Calculated properties

With r2SCAN+rVV10, we obtain for Sb5Sc4Y (No. 71) a states at the Fermi level of 0.14 per eV per atom. Calculations on AlCa5 (No. 65) with r2SCAN yield a states at the Fermi level of 0.75 per eV per atom.